Calculated properties

The etch step (*Si)2Si(OH)2 + H2O(g) → (*Si)Si(OH)3 + *SiH (H2O breaking the Si-Si back bond; once the site has reacted with 1 H2O) on H-covered Si0.5Ge0.5(100) surface (2×1, 1 H on each dimer atom) (silicon atom with starting bonds of 1.64 and 1.65 Å to oxygen and 2.36 and 2.36 Å to silicon, losing the 2.36 Å bond, 1.22 nm² simulation cell) was studied in transition-state theory on HSE06-D3(BJ)//r2SCAN+rVV10 (remark: r2SCAN+rVV10 missed its lab check on barriers; one random arrangement of the alloy), where its log₁₀ of the barrier-crossing rate (s⁻¹ per free site) from the gas phase at 25 °C and 1 Torr equals -13.0, its log₁₀ of the barrier-crossing rate (s⁻¹ per free site) from the gas phase at 250 °C and 1 Torr equals -6.8, its log₁₀ of the barrier-crossing rate (s⁻¹ per free site) from the gas phase at 600 °C and 1 Torr equals -3.4, its log₁₀[k(25 °C)/s⁻¹] for reaction from the adsorbed complex equals -10.2, its log₁₀[k(250 °C)/s⁻¹] for reaction from the adsorbed complex equals -0.9 and its log₁₀[k(600 °C)/s⁻¹] for reaction from the adsorbed complex equals 4.1.
Within transition-state theory on HSE06-D3(BJ)//r2SCAN+rVV10 with a CCSD(T) cluster correction, the reaction H2Se(g) → SeH* + H* (dissociative adsorption) at two bonded surface atoms (bare Si and bare Si) on Si(110) surface with all other surface sites capped by H (1.25 nm² supercell) (remark: r2SCAN+rVV10 missed its lab check on barriers) is found to have a log10 r (r in s⁻¹ per free site), from the gas phase at 1 Torr and 1000 °C of 4.5, a lg(k/s⁻¹), adsorbed state → TS, at 400 °C of 11.8, a lg(k/s⁻¹), adsorbed state → TS, at 600 °C of 11.9, a lg(k/s⁻¹), adsorbed state → TS, at 800 °C of 12.0 and a lg(k/s⁻¹), adsorbed state → TS, at 1000 °C of 12.1.
The reaction O-SiH2I* + O3 → O-SiHI(OOOH)* (oxidant's insertion; following O-H* + SiH2I2 → O-SiH2I* + HI; the grafted Si is bonded to one O of the surface) on α-cristobalite SiO2(101) surface with a single-silanol density of 4.9 nm⁻² (1.63 nm² supercell) was studied in transition-state theory on r2SCAN+rVV10 (remark: not checked against measurements; one determinant describes ozone poorly), where its log10 r (r in s⁻¹ per free site), from the gas phase at 1 Torr and 100 °C equals 3.9, its log10 r (r in s⁻¹ per free site), from the gas phase at 1 Torr and 200 °C equals 3.5, its log10 r (r in s⁻¹ per free site), from the gas phase at 1 Torr and 300 °C equals 3.3, its log10 r (r in s⁻¹ per free site), from the gas phase at 1 Torr and 400 °C equals 3.2, its lg(k/s⁻¹), adsorbed state → TS, at 100 °C equals 9.9 and its lg(k/s⁻¹), adsorbed state → TS, at 200 °C equals 10.5.
Within transition-state theory on RPBE//r2SCAN+rVV10, the etch step (*N)2(*NH)SiF + HF(g) → (*N)(*NH)SiF2 + *NH (HF breaking the Si-N back bond (to *N), with a neighbouring group of the surface as the proton's relay) on NH2/NH-terminated β-Si3N4(0001) (6.0 and 6.0 nm⁻², respectively) (1.50 nm² supercell) (remark: r2SCAN+rVV10 missed its lab check on barriers) is found to have a log10 r (r in s⁻¹ per free site) from the gas phase at 1 Torr, 250 °C of -15.4, a log10 r (r in s⁻¹ per free site) from the gas phase at 1 Torr, 600 °C of -8.3, a log10 of the rate coefficient in s⁻¹ for crossing the activation barrier from the adsorbed state, 25 °C of -25.0, a log10 of the rate coefficient in s⁻¹ for crossing the activation barrier from the adsorbed state, 250 °C of -8.9 and a log10 of the rate coefficient in s⁻¹ for crossing the activation barrier from the adsorbed state, 600 °C of -0.3.
Within transition-state theory on HSE06-D3(BJ)//r2SCAN+rVV10, the reaction Al(CH3)3(g) + H* → Al(CH3)2* + CH4(g) (exchange with a surface group; the molecule's C atom bonds to the surface group's H atom, and the rest of the molecule stays on the surface) at a surface N adatom on N-adatom 2×2 surface of AlN(0001), covered with H (1.00 nm² supercell) (remark: not checked against measurements) is found to have a log10 r (r in s⁻¹ per free site), from the gas phase at 1 Torr and 1100 °C of 1.2, a log10 r (r in s⁻¹ per free site), from the gas phase at 1 Torr and 1350 °C of 1.1, a log10 r (r in s⁻¹ per free site), from the gas phase at 1 Torr and 1600 °C of 1.0, a log k (base 10, s⁻¹) relative to an intermediate as the starting state, T = 1100 °C of 7.3, a log k (base 10, s⁻¹) relative to an intermediate as the starting state, T = 1350 °C of 8.1 and a log k (base 10, s⁻¹) relative to an intermediate as the starting state, T = 1600 °C of 8.8.
Within transition-state theory on RPBE//r2SCAN+rVV10, the reaction Si2H6(g) → SiH3* + SiH3* (dissociative adsorption) at the two atoms of one dimer (bare Si and bare Si) on Si(001)-(2×1):H with one C atom immediately below the reaction site, which is itself not part of the H coverage (2.36 nm² supercell) (remark: r2SCAN+rVV10 missed its lab check on barriers; a lower path may exist) is found to have a log10 r (r in s⁻¹ per free site), from the gas phase at 1 Torr and 400 °C of -3.3, a log10 r (r in s⁻¹ per free site), from the gas phase at 1 Torr and 600 °C of -2.1, a log10 r (r in s⁻¹ per free site), from the gas phase at 1 Torr and 800 °C of -1.2 and a log10 r (r in s⁻¹ per free site), from the gas phase at 1 Torr and 1000 °C of -0.6.
The etch step *Ni + *OH + HBr(g) → *Ni-Br + H2O(g) (HBr turning OH into H2O; once the site has reacted with 1 HBr) on clean NiO(100) surface (1.38 nm² supercell) was studied in transition-state theory on rev-vdW-DF2//r2SCAN+rVV10 (remark: not checked against measurements; a barrierless path may exist; no Hubbard U), where its log10 r (r in s⁻¹ per free site) from the gas phase at 1 Torr, 25 °C equals 4.3, its log10 r (r in s⁻¹ per free site) from the gas phase at 1 Torr, 250 °C equals 3.7, its log10 r (r in s⁻¹ per free site) from the gas phase at 1 Torr, 600 °C equals 3.4, its log10 of the rate coefficient in s⁻¹ for crossing the activation barrier from the adsorbed state, 25 °C equals 5.4, its log10 of the rate coefficient in s⁻¹ for crossing the activation barrier from the adsorbed state, 250 °C equals 8.6 and its log10 of the rate coefficient in s⁻¹ for crossing the activation barrier from the adsorbed state, 600 °C equals 10.4.
Within transition-state theory on r2SCAN+rVV10, the ligand transfer F* + SiCl3(CH3) → Cl* + SiFCl2(CH3), which hands Cl to a top Zn atom (originally bonded to 4 F and 1 O) on fluorinated hexagonal wurtzite (P6_3mc) ZnO(10-10) with 11.9 F/nm² (1.34 nm² supercell) (remark: this method missed its lab check on barriers; the surface is metastable, as it has a lower form) is found to have a log10 r (r in s⁻¹ per free site) from the gas phase at 1 Torr, 150 °C of 0.3, a log10 r (r in s⁻¹ per free site) from the gas phase at 1 Torr, 250 °C of 0.4, a log10 r (r in s⁻¹ per free site) from the gas phase at 1 Torr, 350 °C of 0.4, a log10 of the rate coefficient in s⁻¹ for crossing the activation barrier from the adsorbed state, 150 °C of 5.2, a log10 of the rate coefficient in s⁻¹ for crossing the activation barrier from the adsorbed state, 250 °C of 6.5 and a log10 of the rate coefficient in s⁻¹ for crossing the activation barrier from the adsorbed state, 350 °C of 7.3.
The etch step CF4(g) → CF3 (on 1 Ge) + F (on 1 Ge) (CF4 breaking its C-F bond) on clean p(2×2)-reconstructed Ge(100) surface with buckled dimers (1.28 nm² supercell) was studied in transition-state theory on rev-vdW-DF2//r2SCAN+rVV10 (remark: not checked against measurements), where its log10 r (r in s⁻¹ per free site) from the gas phase at 1 Torr, 25 °C equals -17.9, its log10 r (r in s⁻¹ per free site) from the gas phase at 1 Torr, 250 °C equals -8.6, its log10 r (r in s⁻¹ per free site) from the gas phase at 1 Torr, 600 °C equals -3.4, its log10 of the rate coefficient in s⁻¹ for crossing the activation barrier from the adsorbed state, 25 °C equals -9.9 and its log10 of the rate coefficient in s⁻¹ for crossing the activation barrier from the adsorbed state, 250 °C equals 0.0.
The reaction O-H* + ZnMe2 → O-ZnMe* + CH4 (first ligand exchange) on hydroxylated bixbyite In2O3(111) (3.4 bridging OH nm⁻²) (1.78 nm² supercell) was studied in transition-state theory on ωB97M-V//r2SCAN+rVV10 (remark: r2SCAN+rVV10 missed its lab check on barriers), where its log10 r (r in s⁻¹ per free site), from the gas phase at 1 Torr and 200 °C equals 2.2, its log10 r (r in s⁻¹ per free site), from the gas phase at 1 Torr and 300 °C equals 2.2, its log10 r (r in s⁻¹ per free site), from the gas phase at 1 Torr and 400 °C equals 2.2, its log k (base 10, s⁻¹) relative to an intermediate as the starting state, T = 100 °C equals 0.4, its log k (base 10, s⁻¹) relative to an intermediate as the starting state, T = 200 °C equals 3.1 and its log k (base 10, s⁻¹) relative to an intermediate as the starting state, T = 300 °C equals 4.9.
Within transition-state theory on RPBE//r2SCAN+rVV10, the reaction AsH3(g) → AsH2* + H* (dissociative adsorption; AsH2 goes to the Ga atom and H to the As atom) at two bonded surface atoms (bare Ga and bare As) on bare Al0.5Ga0.5As(110) (1.36 nm² supercell) (remark: r2SCAN+rVV10 missed its lab check on barriers; one random arrangement of the alloy) is found to have a log10 r (r in s⁻¹ per free site), from the gas phase at 1 Torr and 400 °C of -6.1, a log10 r (r in s⁻¹ per free site), from the gas phase at 1 Torr and 550 °C of -4.5 and a log10 r (r in s⁻¹ per free site), from the gas phase at 1 Torr and 700 °C of -3.3.
Within transition-state theory on r2SCAN+rVV10, the etch step *In + *OH + HBr(g) → *In-Br + H2O(g) (HBr turning OH into H2O, with its Br going to In; once the site has reacted with 1 HBr) on clean surface of amorphous InGaZnO4 (1.16 nm² supercell) (remark: not checked against measurements; one patch of a glass that a learned potential made; the reference surface relaxed to a lower form) is found to have a log10 r (r in s⁻¹ per free site) from the gas phase at 1 Torr, 600 °C of 4.2, a log10 of the rate coefficient in s⁻¹ for crossing the activation barrier from the adsorbed state, 25 °C of 6.2, a log10 of the rate coefficient in s⁻¹ for crossing the activation barrier from the adsorbed state, 250 °C of 8.9 and a log10 of the rate coefficient in s⁻¹ for crossing the activation barrier from the adsorbed state, 600 °C of 10.3.
Within transition-state theory on r2SCAN+rVV10, the ligand transfer F* + SiHCl(CH3)2 → H* + SiFCl(CH3)2, which hands H to a top Al atom (originally bonded to 2 O and 2 F) on amorphous Al2O3 with 7.2 F per nm² (1.11 nm² cell) (remark: this method missed its lab check on barriers; one patch of a glass that a learned potential made; the barrier may be largely the molecule's release from another site; the surface is metastable, as it has a lower form) is found to have a log10 r (r in s⁻¹ per free site) from the gas phase at 1 Torr, 150 °C of -4.6, a log10 r (r in s⁻¹ per free site) from the gas phase at 1 Torr, 250 °C of -3.7, a log10 r (r in s⁻¹ per free site) from the gas phase at 1 Torr, 350 °C of -3.1, a log10 of the rate coefficient in s⁻¹ for crossing the activation barrier from the adsorbed state, 150 °C of -1.7, a log10 of the rate coefficient in s⁻¹ for crossing the activation barrier from the adsorbed state, 250 °C of 1.0 and a log10 of the rate coefficient in s⁻¹ for crossing the activation barrier from the adsorbed state, 350 °C of 2.8.